First-principles data

formula  case  method  remark  coverage-induced shift of the transition-state energy from its clean-surface value, both relative to the gas phase [eV]
reaction Ru(CH2CHCHCH2)(PhEt)* → Ru(CH2CHCHCH)(PhEt)* + H* on Ru(10-15) precovered with 1.2 PhEt per nm²  1.69 nm² cell, PhEt: ethylbenzene  RPBE//rev-vdW-DF2  it binds differently on the clean surface  -0.36
reaction Rh(C2H4)2(Cp)* → Rh(cyclo[CCHCHCHCH])(C2H4)2* + H* on Rh(211) precovered with 7.9 O per nm²  lateral cell area: 1.78 nm²  optB88-vdW//rev-vdW-DF2  the same calculation in rev-vdW-DF2 missed its lab check on clean surfaces' barriers; the barrier may be too high, as the path starts above the reactants' lowest state; the clean surface was searched harder than the layer; the clean surface's value is doubtful  2.42
Al(CH3)3(a) → Al(CH3)2(a) + CH3(a) on Mo(321) precovered with 3.6 × 10¹⁴ N(CH3)2/cm²  lateral cell area: 1.11 nm²  optB88-vdW//rev-vdW-DF2  the same calculation in rev-vdW-DF2 missed its lab check on clean surfaces' barriers; the layer rearranges into a higher form than its reference, and a lower one may exist; the clean surface's value is doubtful  1.85
decomposition of N2O* into N2* and O* over Ir(111) with MeCp preadsorbed at 1.9 × 10¹⁴ cm⁻²  lateral cell area: 1.61 nm²  optB88-vdW//rev-vdW-DF2  the same calculation in rev-vdW-DF2 missed its lab check on clean surfaces' barriers; the clean surface's cell may differ in width  -0.34